Relaxed structures from a DFT study of Al on C's site in SiC (P63mc); 4H polytype, hexagonal (h) C site, Al relaxed off the site, like an interstitial beside a vacancy

They can include metastable forms, forms that only their symmetry keeps from distorting, and reference structures, such as a clean host or a free molecule. Many lattices were held, and may come from another functional.

A supercell with the defect (1 Al, 35 C and 36 Si atoms, charge +4, net moment 1 μB), relaxed in r2SCAN:
72
Lattice="9.228 0 0 4.614 7.9917 0 0 0 10.0714" pbc="T T T"
Si 9.227 5.351 0.015
Si 7.709 7.98 0.015
Si 10.745 7.98 0.015
C 1.546 2.669 1.914
C 4.612 2.668 1.873
C 7.68 2.67 1.914
C 3.079 5.326 1.873
C 6.148 5.325 1.873
C 9.227 5.336 1.891
C 4.613 7.981 1.914
C 7.696 7.988 1.891
C 10.758 7.988 1.891
Si 9.227 1.776 2.277
Si 3.101 1.762 2.489
Si 6.126 1.762 2.488
Si 4.613 4.44 2.498
Si 7.688 4.469 2.489
Si 10.766 4.469 2.488
Si 6.175 7.089 2.488
Si 9.227 7.104 2.524
Si 12.278 7.089 2.489
C 3.12 1.753 4.383
C 6.107 1.752 4.38
C 4.613 4.44 4.403
C 7.687 4.491 4.383
C 10.766 4.49 4.38
C 6.193 7.078 4.38
C 9.227 7.104 4.418
C 12.26 7.077 4.383
Si 4.614 2.678 5.041
Si 1.801 2.816 4.991
Si 7.425 2.817 4.991
Si 3.086 5.321 5.041
Si 6.139 5.322 5.041
Si 9.227 5.347 5.042
Si 4.613 7.687 4.991
Si 7.705 7.983 5.042
Si 10.749 7.982 5.042
Al 9.227 1.776 5.993
C 9.227 0.016 6.925
C 4.613 2.658 6.92
C 7.702 2.657 6.925
C 10.752 2.656 6.925
C 6.156 5.332 6.92
C 9.227 5.345 6.921
C 12.297 5.331 6.92
C 7.704 7.983 6.921
C 10.75 7.984 6.921
Si 1.631 0.834 7.643
Si 7.595 0.834 7.642
Si 4.613 0.884 7.571
Si 3.106 3.569 7.574
Si 6.121 3.57 7.574
Si 9.227 3.661 7.643
Si 4.612 6.181 7.574
Si 7.693 6.218 7.571
Si 10.761 6.218 7.571
C 4.613 0.887 9.449
C 3.075 3.552 9.448
C 6.151 3.552 9.448
C 4.613 6.216 9.448
C 7.69 6.216 9.449
C 10.764 6.217 9.449
C 1.542 0.885 9.48
C 7.684 0.886 9.48
C 9.227 3.558 9.48
Si 1.548 2.67 10.062
Si 4.613 2.656 10.068
Si 7.678 2.671 10.062
Si 6.157 5.332 10.068
Si 12.296 5.332 10.068
Si 4.612 7.979 10.062

A supercell with the defect (1 Al, 127 C and 128 Si atoms, charge +4, net moment 1 μB), relaxed in r2SCAN:
256
Lattice="12.304 0 0 6.152 10.6556 0 0 0 20.1428" pbc="T T T"
C 6.155 0.001 1.883
C 9.228 0 1.881
C 1.548 2.672 1.902
C 4.618 2.666 1.876
C 7.688 2.668 1.877
C 10.758 2.677 1.906
C 3.081 5.332 1.875
C 6.151 5.327 1.88
C 9.221 5.333 1.872
C 12.304 5.34 1.877
C 4.616 7.988 1.877
C 7.69 7.984 1.872
C 10.767 7.993 1.883
C 13.844 7.996 1.883
C 6.157 10.644 1.909
C 9.236 10.652 1.878
Si 12.304 1.778 2.239
Si 3.104 1.763 2.475
Si 6.155 1.774 2.496
Si 9.205 1.768 2.484
Si 4.618 4.443 2.498
Si 7.687 4.444 2.5
Si 10.761 4.483 2.48
Si 13.845 4.475 2.475
Si 6.154 7.1 2.501
Si 9.232 7.107 2.5
Si 12.307 7.12 2.505
Si 15.38 7.109 2.497
Si 7.723 9.743 2.483
Si 10.779 9.765 2.505
Si 13.84 9.768 2.506
Si 16.898 9.751 2.485
C 3.112 1.755 4.381
C 6.157 1.77 4.4
C 9.199 1.772 4.388
C 4.614 4.442 4.405
C 7.691 4.446 4.406
C 10.744 4.539 4.379
C 13.845 4.498 4.379
C 6.156 7.101 4.407
C 9.238 7.111 4.402
C 12.311 7.121 4.407
C 15.376 7.112 4.401
C 7.759 9.699 4.381
C 16.893 9.734 4.388
C 10.779 9.77 4.407
C 13.852 9.776 4.409
Si 4.661 2.679 5.039
Si 7.655 2.682 5.04
Si 1.825 2.843 5.011
Si 10.522 2.867 4.991
Si 6.153 5.328 5.036
Si 3.112 5.367 5.038
Si 9.195 5.375 5.035
Si 12.298 5.37 5.037
Si 7.711 7.94 5.036
Si 4.609 7.951 5.04
Si 10.771 7.997 5.035
Si 13.843 8.003 5.036
Si 6.194 10.339 4.992
Si 9.254 10.631 5.038
Si 12.312 10.651 5.037
Si 15.374 10.65 5.04
Al 12.279 1.754 5.978
C 13.811 2.645 6.899
C 4.608 2.656 6.919
C 7.687 2.659 6.922
C 10.77 2.656 6.931
C 6.148 5.324 6.922
C 9.228 5.329 6.921
C 15.371 5.326 6.919
C 12.3 5.351 6.919
C 7.692 7.989 6.922
C 10.768 7.993 6.92
C 13.84 7.993 6.92
C 16.913 7.989 6.923
C 9.245 10.64 6.92
C 15.361 10.643 6.923
C 12.304 10.653 6.92
C 18.452 10.654 6.94
Si 1.624 0.817 7.646
Si 4.63 0.879 7.572
Si 7.669 0.883 7.573
Si 3.117 3.575 7.58
Si 6.149 3.556 7.573
Si 9.181 3.574 7.584
Si 12.289 3.66 7.644
Si 4.616 6.209 7.573
Si 7.681 6.209 7.574
Si 10.754 6.234 7.573
Si 13.843 6.234 7.572
Si 6.149 8.825 7.587
Si 9.237 8.858 7.573
Si 12.302 8.878 7.568
Si 15.366 8.862 7.573
Si 10.666 0.827 7.656
C 3.065 3.544 9.445
C 1.538 0.881 9.477
C 4.61 0.882 9.451
C 7.686 0.884 9.453
C 10.758 0.882 9.484
C 6.146 3.547 9.451
C 9.224 3.549 9.453
C 12.299 3.554 9.475
C 4.608 6.21 9.452
C 7.684 6.211 9.453
C 10.761 6.214 9.453
C 13.836 6.214 9.451
C 6.148 8.873 9.455
C 9.225 8.875 9.453
C 12.3 8.876 9.451
C 15.375 8.876 9.453
Si 1.54 2.664 10.104
Si 4.616 2.655 10.088
Si 7.68 2.657 10.091
Si 10.752 2.668 10.106
Si 6.148 5.324 10.09
Si 9.224 5.333 10.092
Si 12.3 5.347 10.105
Si 15.374 5.333 10.088
Si 7.693 7.983 10.093
Si 10.767 7.991 10.09
Si 13.835 7.992 10.09
Si 16.908 7.984 10.092
Si 6.149 10.639 10.107
Si 9.244 10.641 10.105
Si 12.302 10.648 10.09
Si 15.358 10.642 10.108
C 1.536 2.662 11.967
C 4.61 2.662 11.961
C 7.688 2.663 11.963
C 10.763 2.663 11.969
C 3.073 5.324 11.961
C 6.149 5.326 11.963
C 9.226 5.326 11.964
C 12.302 5.328 11.97
C 4.612 7.989 11.964
C 7.688 7.989 11.965
C 10.764 7.99 11.965
C 13.84 7.99 11.964
C 6.15 10.652 11.969
C 9.228 10.652 11.971
C 12.302 10.654 11.964
C 15.376 10.653 11.972
Si 3.078 1.774 12.603
Si 6.15 1.774 12.599
Si 9.223 1.775 12.604
Si 12.302 1.775 12.604
Si 4.613 4.439 12.598
Si 7.688 4.44 12.599
Si 10.763 4.443 12.604
Si 13.842 4.442 12.603
Si 6.151 7.101 12.6
Si 9.228 7.103 12.601
Si 12.303 7.107 12.604
Si 15.378 7.103 12.599
Si 7.691 9.763 12.604
Si 10.768 9.765 12.604
Si 13.838 9.765 12.604
Si 16.915 9.763 12.604
C 3.077 1.777 14.487
C 6.153 1.777 14.485
C 9.229 1.777 14.488
C 12.305 1.777 14.487
C 4.614 4.44 14.484
C 7.691 4.441 14.485
C 10.767 4.441 14.488
C 13.843 4.441 14.487
C 6.153 7.105 14.485
C 9.229 7.105 14.487
C 12.305 7.106 14.488
C 15.381 7.104 14.486
C 7.691 9.768 14.488
C 10.768 9.768 14.488
C 13.843 9.768 14.489
C 16.919 9.768 14.488
Si 0 -0.001 15.106
Si 3.077 -0.001 15.107
Si 6.152 0 15.108
Si 9.227 0 15.108
Si 1.539 2.665 15.106
Si 4.615 2.665 15.106
Si 7.689 2.665 15.107
Si 10.765 2.665 15.106
Si 3.077 5.328 15.106
Si 6.152 5.328 15.105
Si 9.227 5.328 15.107
Si 12.304 5.33 15.107
Si 4.614 7.99 15.107
Si 7.69 7.991 15.107
Si 10.766 7.992 15.108
Si 13.842 7.992 15.108
C 0 0 16.996
C 3.077 0 16.995
C 6.153 0 16.995
C 9.228 0 16.996
C 1.538 2.664 16.996
C 4.614 2.664 16.994
C 7.69 2.664 16.995
C 10.766 2.664 16.996
C 3.076 5.328 16.994
C 6.151 5.327 16.991
C 9.228 5.328 16.995
C 12.304 5.33 16.995
C 4.614 7.992 16.995
C 7.69 7.991 16.995
C 10.766 7.992 16.995
C 13.842 7.993 16.995
Si 1.54 0.886 17.607
Si 4.616 0.887 17.615
Si 7.688 0.887 17.616
Si 10.763 0.886 17.608
Si 3.078 3.553 17.609
Si 6.151 3.553 17.614
Si 9.225 3.553 17.61
Si 12.303 3.555 17.607
Si 4.615 6.215 17.613
Si 7.687 6.214 17.612
Si 10.764 6.218 17.614
Si 13.842 6.218 17.614
Si 6.151 8.877 17.61
Si 9.229 8.877 17.615
Si 12.304 8.879 17.617
Si 15.379 8.878 17.615
C 1.539 0.886 19.516
C 4.615 0.887 19.515
C 7.689 0.888 19.516
C 10.765 0.887 19.519
C 3.079 3.554 19.517
C 6.151 3.552 19.512
C 9.222 3.554 19.518
C 12.303 3.555 19.516
C 4.614 6.214 19.512
C 7.685 6.213 19.51
C 10.763 6.217 19.514
C 13.842 6.217 19.514
C 6.151 8.874 19.518
C 9.227 8.877 19.514
C 12.303 8.879 19.516
C 15.379 8.878 19.515
Si 1.544 2.668 20.084
Si 4.621 2.662 20.12
Si 7.683 2.663 20.122
Si 10.76 2.67 20.087
Si 6.151 5.327 20.124
Si 9.223 5.335 20.12
Si 12.303 5.34 20.117
Si 15.382 5.335 20.12
Si 4.61 7.986 20.122
Si 7.694 7.984 20.12
Si 10.768 7.993 20.127
Si 13.841 7.994 20.127
Si 6.154 10.648 20.088
Si 9.237 10.649 20.118
Si 12.305 10.653 20.127
Si 15.373 10.651 20.12

A supercell with the defect (1 Al, 35 C and 36 Si atoms, charge +4, net moment 1 μB), relaxed in HSE06 with r2SCAN's correction to the forces for the k-mesh:
72
Lattice="9.2062 0 0 4.6031 7.9728 0 0 0 10.0483" pbc="T T T"
Si 9.202 5.335 0.012
Si 7.687 7.959 0.012
Si 10.716 7.958 0.012
C 1.542 2.662 1.911
C 4.602 2.661 1.867
C 7.661 2.662 1.911
C 3.071 5.312 1.867
C 6.132 5.312 1.867
C 9.205 5.322 1.885
C 4.602 7.961 1.911
C 7.678 7.968 1.885
C 10.732 7.967 1.885
Si 9.207 1.773 2.265
Si 3.096 1.759 2.481
Si 6.113 1.759 2.481
Si 4.605 4.431 2.491
Si 7.672 4.46 2.481
Si 10.743 4.46 2.481
Si 6.164 7.073 2.481
Si 9.208 7.088 2.516
Si 12.251 7.072 2.481
C 3.118 1.752 4.369
C 6.099 1.752 4.369
C 4.608 4.435 4.391
C 7.676 4.486 4.369
C 10.746 4.485 4.369
C 6.186 7.065 4.369
C 9.211 7.092 4.405
C 12.236 7.067 4.369
Si 4.606 2.673 5.027
Si 1.81 2.819 4.982
Si 7.406 2.815 4.979
Si 3.082 5.313 5.027
Si 6.128 5.312 5.027
Si 9.208 5.337 5.029
Si 4.605 7.666 4.979
Si 7.69 7.966 5.029
Si 10.726 7.966 5.029
Al 9.21 1.776 5.971
C 9.206 0.013 6.907
C 7.684 2.65 6.907
C 10.727 2.649 6.904
C 4.603 2.65 6.902
C 6.142 5.318 6.902
C 9.206 5.331 6.903
C 12.269 5.318 6.902
C 7.686 7.964 6.903
C 10.725 7.964 6.903
Si 1.623 0.829 7.623
Si 7.576 0.829 7.623
Si 4.6 0.878 7.551
Si 3.096 3.558 7.555
Si 6.104 3.558 7.555
Si 9.202 3.647 7.623
Si 4.6 6.163 7.555
Si 7.672 6.2 7.551
Si 10.734 6.2 7.551
C 4.596 0.879 9.425
C 3.061 3.537 9.424
C 6.13 3.538 9.424
C 4.596 6.195 9.424
C 7.665 6.196 9.425
C 10.732 6.195 9.425
C 1.531 0.878 9.458
C 7.66 0.877 9.458
C 9.199 3.542 9.458
Si 4.599 2.648 10.043
Si 1.541 2.661 10.038
Si 7.656 2.661 10.038
Si 6.139 5.316 10.042
Si 12.264 5.316 10.043
Si 4.599 7.957 10.038

A supercell with the defect (1 Al, 35 C and 36 Si atoms, charge +4, net moment 1 μB), relaxed in PBEsol with r2SCAN's correction to the forces for the k-mesh:
72
Lattice="9.2371 0 0 4.6185 7.9995 0 0 0 10.0796" pbc="T T T"
Si 9.233 5.353 0.011
Si 7.713 7.985 0.012
Si 10.752 7.985 0.01
C 1.547 2.671 1.921
C 4.616 2.671 1.87
C 7.685 2.671 1.918
C 3.083 5.33 1.87
C 6.153 5.329 1.872
C 9.236 5.34 1.89
C 4.616 7.987 1.92
C 7.703 7.994 1.89
C 10.766 7.993 1.889
Si 9.236 1.78 2.308
Si 3.107 1.766 2.488
Si 6.131 1.765 2.485
Si 4.62 4.446 2.497
Si 7.697 4.474 2.487
Si 10.78 4.475 2.487
Si 6.182 7.097 2.487
Si 9.237 7.111 2.523
Si 12.291 7.095 2.486
C 3.136 1.756 4.382
C 6.111 1.752 4.376
C 4.625 4.451 4.403
C 7.703 4.499 4.382
C 10.784 4.507 4.379
C 6.205 7.094 4.38
C 9.238 7.114 4.418
C 12.267 7.086 4.38
Si 4.622 2.685 5.045
Si 1.822 2.831 4.994
Si 7.417 2.82 4.992
Si 3.094 5.328 5.045
Si 6.149 5.331 5.044
Si 9.239 5.353 5.045
Si 4.61 7.68 4.998
Si 7.715 7.994 5.046
Si 10.757 7.99 5.045
Al 9.249 1.785 5.968
C 9.239 0.016 6.927
C 4.621 2.66 6.925
C 7.715 2.658 6.924
C 10.768 2.66 6.931
C 6.165 5.336 6.923
C 9.238 5.35 6.924
C 12.312 5.336 6.925
C 7.713 7.99 6.924
C 10.762 7.991 6.923
Si 1.629 0.835 7.648
Si 7.605 0.834 7.645
Si 4.617 0.882 7.574
Si 3.107 3.569 7.58
Si 6.129 3.57 7.577
Si 9.238 3.657 7.647
Si 4.617 6.186 7.578
Si 7.7 6.222 7.575
Si 10.771 6.221 7.574
C 1.536 0.88 9.491
C 4.61 0.882 9.454
C 7.685 0.881 9.489
C 3.071 3.549 9.455
C 6.153 3.549 9.454
C 9.23 3.554 9.49
C 4.611 6.218 9.455
C 7.691 6.217 9.454
C 10.768 6.216 9.454
Si 1.545 2.668 10.075
Si 4.615 2.657 10.072
Si 7.684 2.669 10.074
Si 6.16 5.334 10.072
Si 12.305 5.334 10.072
Si 4.613 7.987 10.074
